First-principles data

* EuK2O12P4 (I-4, No. 82): DFT (r2SCAN) saturation magnetic polarisation J_s 0.29 T
* Ce2CrIrO2P2 (P-4m2, No. 115): DFT (r2SCAN) saturation magnetic polarisation J_s 0.33 T, Fermi-level spin polarization 74 %
* F9K3Zn2 (P-3m1, No. 164): DFT (r2SCAN) saturation magnetic polarisation J_s 0.12 T, Fermi-level spin polarization -100 %
* CrCsS4U (P-1, No. 2): r2SCAN+rVV10 saturation magnetic polarisation J_s 0.31 T